cubic AgOsO3 [Fd-3m, no. 227], wavelength: 555, thickness: 200 by DFT (PBEsol) => difference in %R between polarizations (λ = 555 nm) 0 points